First-principles data

According to r2SCAN + spin-orbit coupling, rock-salt InN (Fm-3m) (remark: The undoped crystal's own electrons and holes change the coefficient by 10 μV/K or more up to 10¹⁹ per cm³ at 600 K and up to 10²⁰ at 900 K, and the second set's often at heavier doping and lower temperature too. Those values, of which some even have their sign reversed, hang on the gap, and on giving electrons and holes the same relaxation time. r2SCAN usually makes a gap too narrow. HSE06 gives these bands a gap of 0.96 eV) has an equilibrium electron-hole pair density of the undoped crystal at 300 K of 6.8e+15 per cm³, an equilibrium electron-hole pair density of the undoped crystal at 600 K of 1e+18 per cm³ and an equilibrium electron-hole pair density of the undoped crystal at 900 K of 6e+18 per cm³.

At the r2SCAN + spin-orbit coupling level, AlSb (F-43m) shows an equilibrium electron-hole pair density of the undoped crystal at 600 K of 2.7e+14 per cm³ and an equilibrium electron-hole pair density of the undoped crystal at 900 K of 3.4e+16 per cm³.

At the HSE06 + spin-orbit coupling level, Ba2Sb2O2Se3 (C2/m) shows an equilibrium electron-hole pair density of the undoped crystal at 900 K of 2.4e+16 per cm³.

At the r2SCAN + spin-orbit coupling level, tetragonal AgCd₂GaSe₄ (I4̄2m, #121) (remark: The undoped crystal's own electrons and holes change the coefficient by 10 μV/K or more up to 10¹⁸ per cm³ at 900 K, and the second set's often at heavier doping and lower temperature too. Those values hang on the gap, and on giving electrons and holes the same relaxation time. r2SCAN usually makes a gap too narrow. HSE06 gives these bands a gap of 1.39 eV) shows an equilibrium electron-hole pair density of the undoped crystal at 600 K of 3.4e+15 per cm³ and an equilibrium electron-hole pair density of the undoped crystal at 900 K of 1.3e+17 per cm³.

At the HSE06 + spin-orbit coupling level, α-magnesium bismuthide shows an equilibrium electron-hole pair density of the undoped crystal at 300 K of 1.2e+20 per cm³, an equilibrium electron-hole pair density of the undoped crystal at 600 K of 1.4e+20 per cm³ and an equilibrium electron-hole pair density of the undoped crystal at 900 K of 1.7e+20 per cm³.

At the r2SCAN + spin-orbit coupling level, monoclinic C₆H₄N₁₀S₂Zn (C2/c, #15) (remark: The undoped crystal's own electrons and holes change the coefficient by 10 μV/K or more up to 10¹⁸ per cm³ at 900 K, and the second set's often at heavier doping and lower temperature too. Those values hang on the gap, and on giving electrons and holes the same relaxation time. r2SCAN usually makes a gap too narrow. HSE06 gives these bands a gap of 2.39 eV; The holes are so heavy that they may hop rather than move in bands, which the calculation assumes) shows an equilibrium electron-hole pair density of the undoped crystal at 900 K of 1.1e+17 per cm³.

According to r2SCAN + spin-orbit coupling, tetradymite (Bi₂STe₂) (remark: The undoped crystal's own electrons and holes change the coefficient by 10 μV/K or more up to 10¹⁸ per cm³ at 300 K, up to 10¹⁹ at 600 K and up to 10²⁰ at 900 K, and the second set's often at heavier doping and lower temperature too. Those values, of which some even have their sign reversed, hang on the gap, and on giving electrons and holes the same relaxation time. r2SCAN usually makes a gap too narrow. HSE06 gives these bands a gap of 0.18 eV) has an equilibrium electron-hole pair density of the undoped crystal at 300 K of 1.7e+17 per cm³, an equilibrium electron-hole pair density of the undoped crystal at 600 K of 3.5e+18 per cm³ and an equilibrium electron-hole pair density of the undoped crystal at 900 K of 1.4e+19 per cm³.

At the r2SCAN + spin-orbit coupling level, monoclinic BiCaCuS₃ (P2₁/m, #11) (remark: The undoped crystal's own electrons and holes change the coefficient by 10 μV/K or more up to 10¹⁹ per cm³ at 600 K and up to 10²⁰ at 900 K, and the second set's often at heavier doping and lower temperature too. Those values, of which some even have their sign reversed, hang on the gap, and on giving electrons and holes the same relaxation time. r2SCAN usually makes a gap too narrow. HSE06 gives these bands a gap of 1.22 eV) shows an equilibrium electron-hole pair density of the undoped crystal at 300 K of 1.3e+15 per cm³, an equilibrium electron-hole pair density of the undoped crystal at 600 K of 8.9e+17 per cm³ and an equilibrium electron-hole pair density of the undoped crystal at 900 K of 9.9e+18 per cm³.

According to r2SCAN + spin-orbit coupling, monoclinic Se₂SrTe (Pm, #6) (remark: The undoped crystal's own electrons and holes change the coefficient by 10 μV/K or more up to 10¹⁸ per cm³ at 600 K and up to 10¹⁹ at 900 K, and the second set's often at heavier doping and lower temperature too. Those values, of which some even have their sign reversed, hang on the gap, and on giving electrons and holes the same relaxation time. r2SCAN usually makes a gap too narrow. HSE06 gives these bands a gap of 0.78 eV) has an equilibrium electron-hole pair density of the undoped crystal at 300 K of 6.6e+14 per cm³, an equilibrium electron-hole pair density of the undoped crystal at 600 K of 2.6e+17 per cm³ and an equilibrium electron-hole pair density of the undoped crystal at 900 K of 3.2e+18 per cm³.

According to r2SCAN + spin-orbit coupling, monoclinic AsIn₃P₂ (Cc, #9) (remark: The undoped crystal's own electrons and holes change the coefficient by 10 μV/K or more up to 10¹⁸ per cm³ at 900 K, and the second set's often at heavier doping and lower temperature too. Those values hang on the gap, and on giving electrons and holes the same relaxation time. r2SCAN usually makes a gap too narrow. HSE06 gives these bands a gap of 1.02 eV) has an equilibrium electron-hole pair density of the undoped crystal at 600 K of 8.2e+15 per cm³ and an equilibrium electron-hole pair density of the undoped crystal at 900 K of 1.7e+17 per cm³.

According to r2SCAN + spin-orbit coupling, trigonal MoSe₂Te₆W₃ (P3m1, #156) (remark: The undoped crystal's own electrons and holes change the coefficient by 10 μV/K or more up to 10¹⁹ per cm³ at 300 K, up to 10¹⁹ at 600 K and up to 10²⁰ at 900 K, and the second set's often at heavier doping and lower temperature too. Those values, of which some even have their sign reversed, hang on the gap, and on giving electrons and holes the same relaxation time. r2SCAN usually makes a gap too narrow. HSE06 gives these bands a gap of 0.30 eV) has an equilibrium electron-hole pair density of the undoped crystal at 300 K of 1.1e+18 per cm³, an equilibrium electron-hole pair density of the undoped crystal at 600 K of 1.1e+19 per cm³ and an equilibrium electron-hole pair density of the undoped crystal at 900 K of 3e+19 per cm³.

At the r2SCAN + spin-orbit coupling level, BaAg2SiSe2S2 (C2) shows an equilibrium electron-hole pair density of the undoped crystal at 600 K of 5e+14 per cm³ and an equilibrium electron-hole pair density of the undoped crystal at 900 K of 3.2e+16 per cm³.

At the HSE06 + spin-orbit coupling level, hexagonal InMo₃Se₃ (P6₃/m, #176) shows an equilibrium electron-hole pair density of the undoped crystal at 300 K of 4.4e+19 per cm³, an equilibrium electron-hole pair density of the undoped crystal at 600 K of 6.4e+19 per cm³ and an equilibrium electron-hole pair density of the undoped crystal at 900 K of 8.8e+19 per cm³.

At the r2SCAN + spin-orbit coupling level, monoclinic As₃Ba₂Cd₂ (C2/m, #12) (remark: The undoped crystal's own electrons and holes change the coefficient by 10 μV/K or more up to 10¹⁹ per cm³ at 600 K and up to 10¹⁹ at 900 K, and the second set's often at heavier doping and lower temperature too. Those values, of which some even have their sign reversed, hang on the gap, and on giving electrons and holes the same relaxation time. r2SCAN usually makes a gap too narrow. HSE06 gives these bands a gap of 0.65 eV) shows an equilibrium electron-hole pair density of the undoped crystal at 300 K of 1.9e+16 per cm³, an equilibrium electron-hole pair density of the undoped crystal at 600 K of 1.6e+18 per cm³ and an equilibrium electron-hole pair density of the undoped crystal at 900 K of 9.4e+18 per cm³.

According to HSE06 + spin-orbit coupling, monoclinic AsRuTe (P2₁/c, #14) has an equilibrium electron-hole pair density of the undoped crystal at 900 K of 1.2e+16 per cm³.

At the r2SCAN + spin-orbit coupling level, monoclinic Ag₂Ga₂S₃Te (C2, #5) shows an equilibrium electron-hole pair density of the undoped crystal at 900 K of 1.7e+16 per cm³.

According to r2SCAN + spin-orbit coupling, orthorhombic Cu₂HgS₂Se₂Si (Fmm2, #42) (remark: The undoped crystal's own electrons and holes change the coefficient by 10 μV/K or more up to 10¹⁸ per cm³ at 600 K and up to 10¹⁹ at 900 K, and the second set's often at heavier doping and lower temperature too. Those values, of which some even have their sign reversed, hang on the gap, and on giving electrons and holes the same relaxation time. r2SCAN usually makes a gap too narrow. HSE06 gives these bands a gap of 1.30 eV) has an equilibrium electron-hole pair density of the undoped crystal at 300 K of 2.7e+14 per cm³, an equilibrium electron-hole pair density of the undoped crystal at 600 K of 2.1e+17 per cm³ and an equilibrium electron-hole pair density of the undoped crystal at 900 K of 2.9e+18 per cm³.

At the r2SCAN + spin-orbit coupling level, orthorhombic ordered Cd₀.₅Zn₀.₅O (Pna2₁, #33) (remark: The undoped crystal's own electrons and holes change the coefficient by 10 μV/K or more up to 10¹⁹ per cm³ at 600 K and up to 10²⁰ at 900 K, and the second set's often at heavier doping and lower temperature too. Those values, of which some even have their sign reversed, hang on the gap, and on giving electrons and holes the same relaxation time. r2SCAN usually makes a gap too narrow. HSE06 gives these bands a gap of 1.59 eV) shows an equilibrium electron-hole pair density of the undoped crystal at 300 K of 1e+15 per cm³, an equilibrium electron-hole pair density of the undoped crystal at 600 K of 3.3e+17 per cm³ and an equilibrium electron-hole pair density of the undoped crystal at 900 K of 3.1e+18 per cm³.

According to r2SCAN + spin-orbit coupling, monoclinic In₂Se₅ (Cc, #9) has an equilibrium electron-hole pair density of the undoped crystal at 900 K of 1.6e+16 per cm³.

According to HSE06 + spin-orbit coupling, BaSi2 (P4332) has an equilibrium electron-hole pair density of the undoped crystal at 300 K of 3.3e+16 per cm³, an equilibrium electron-hole pair density of the undoped crystal at 600 K of 3.8e+18 per cm³ and an equilibrium electron-hole pair density of the undoped crystal at 900 K of 2.5e+19 per cm³.

According to r2SCAN + spin-orbit coupling, hexagonal Ga₂Th (P6/mmm, #191) (remark: The undoped crystal's own electrons and holes change the coefficient by 10 μV/K or more up to 10²¹ per cm³ at 300 K, up to 10²¹ at 600 K and up to 10²¹ at 900 K, and the second set's often at heavier doping and lower temperature too. Those values, of which some even have their sign reversed, hang on the overlap, and on giving electrons and holes the same relaxation time. r2SCAN can close a real gap) has an equilibrium electron-hole pair density of the undoped crystal at 300 K of 5.8e+20 per cm³, an equilibrium electron-hole pair density of the undoped crystal at 600 K of 6.4e+20 per cm³ and an equilibrium electron-hole pair density of the undoped crystal at 900 K of 7.4e+20 per cm³.

According to r2SCAN + spin-orbit coupling, trigonal GeSe₂Zn (P3m1, #156) has an equilibrium electron-hole pair density of the undoped crystal at 600 K of 3.4e+14 per cm³ and an equilibrium electron-hole pair density of the undoped crystal at 900 K of 4.4e+16 per cm³.

At the HSE06 + spin-orbit coupling level, cubic ordered Hg₀.₇₅Zn₀.₂₅S (P4̄3m, #215) shows an equilibrium electron-hole pair density of the undoped crystal at 600 K of 1.1e+15 per cm³ and an equilibrium electron-hole pair density of the undoped crystal at 900 K of 6e+16 per cm³.

According to r2SCAN + spin-orbit coupling, monoclinic palladium pyrophosphate (C2/c, #15) (remark: The undoped crystal's own electrons and holes change the coefficient by 10 μV/K or more up to 10¹⁹ per cm³ at 900 K, and the second set's often at heavier doping and lower temperature too. Those values, of which some even have their sign reversed, hang on the gap, and on giving electrons and holes the same relaxation time. r2SCAN usually makes a gap too narrow. HSE06 gives these bands a gap of 2.85 eV; The holes are so heavy that they may hop rather than move in bands, which the calculation assumes) has an equilibrium electron-hole pair density of the undoped crystal at 600 K of 1.9e+16 per cm³ and an equilibrium electron-hole pair density of the undoped crystal at 900 K of 1.4e+18 per cm³.

According to r2SCAN + spin-orbit coupling, rhombohedral gallium(III) sulfide (R3̄m, #166) (remark: The undoped crystal's own electrons and holes change the coefficient by 10 μV/K or more up to 10¹⁹ per cm³ at 600 K and up to 10²⁰ at 900 K, and the second set's often at heavier doping and lower temperature too. Those values, of which some even have their sign reversed, hang on the gap, and on giving electrons and holes the same relaxation time. r2SCAN usually makes a gap too narrow. HSE06 gives these bands a gap of 1.01 eV) has an equilibrium electron-hole pair density of the undoped crystal at 300 K of 2.2e+15 per cm³, an equilibrium electron-hole pair density of the undoped crystal at 600 K of 9.5e+17 per cm³ and an equilibrium electron-hole pair density of the undoped crystal at 900 K of 9.5e+18 per cm³.

According to r2SCAN + spin-orbit coupling, orthorhombic Cd₂OS (Cmc2₁, #36) (remark: The undoped crystal's own electrons and holes change the coefficient by 10 μV/K or more up to 10¹⁸ per cm³ at 600 K and up to 10¹⁹ at 900 K, and the second set's often at heavier doping and lower temperature too. Those values, of which some even have their sign reversed, hang on the gap, and on giving electrons and holes the same relaxation time. r2SCAN usually makes a gap too narrow. HSE06 gives these bands a gap of 1.06 eV) has an equilibrium electron-hole pair density of the undoped crystal at 300 K of 1e+15 per cm³, an equilibrium electron-hole pair density of the undoped crystal at 600 K of 3.2e+17 per cm³ and an equilibrium electron-hole pair density of the undoped crystal at 900 K of 2.7e+18 per cm³.

At the HSE06 + spin-orbit coupling level, orthorhombic BaBi₂Se₄ (Cmcm, #63) shows an equilibrium electron-hole pair density of the undoped crystal at 300 K of 2.9e+15 per cm³, an equilibrium electron-hole pair density of the undoped crystal at 600 K of 5.7e+17 per cm³ and an equilibrium electron-hole pair density of the undoped crystal at 900 K of 4.7e+18 per cm³.

According to r2SCAN + spin-orbit coupling, monoclinic HgMg₂Se₃ (Cc, #9) has an equilibrium electron-hole pair density of the undoped crystal at 900 K of 1.4e+15 per cm³.

At the HSE06 + spin-orbit coupling level, BaMg2Pb2 (P4/nmm) shows an equilibrium electron-hole pair density of the undoped crystal at 300 K of 7e+20 per cm³, an equilibrium electron-hole pair density of the undoped crystal at 600 K of 7.2e+20 per cm³ and an equilibrium electron-hole pair density of the undoped crystal at 900 K of 7.6e+20 per cm³.

According to r2SCAN + spin-orbit coupling, cubic ordered Mg₀.₂₅Hg₀.₇₅Te (P4̄3m, #215) (remark: The undoped crystal's own electrons and holes change the coefficient by 10 μV/K or more up to 10¹⁸ per cm³ at 300 K, up to 10¹⁹ at 600 K and up to 10¹⁹ at 900 K, and the second set's often at heavier doping and lower temperature too. Those values, of which some even have their sign reversed, hang on the gap, and on giving electrons and holes the same relaxation time. r2SCAN usually makes a gap too narrow. HSE06 gives these bands a gap of 0.48 eV) has an equilibrium electron-hole pair density of the undoped crystal at 300 K of 6.2e+16 per cm³, an equilibrium electron-hole pair density of the undoped crystal at 600 K of 9.1e+17 per cm³ and an equilibrium electron-hole pair density of the undoped crystal at 900 K of 3.3e+18 per cm³.

At the HSE06 + spin-orbit coupling level, tetragonal Ca₅Si₃ (I4/mcm, #140) shows an equilibrium electron-hole pair density of the undoped crystal at 300 K of 1e+20 per cm³, an equilibrium electron-hole pair density of the undoped crystal at 600 K of 1.8e+20 per cm³ and an equilibrium electron-hole pair density of the undoped crystal at 900 K of 3e+20 per cm³.

At the r2SCAN + spin-orbit coupling level, monoclinic BBiS₄Sr (C2/m, #12) shows an equilibrium electron-hole pair density of the undoped crystal at 900 K of 7.8e+15 per cm³.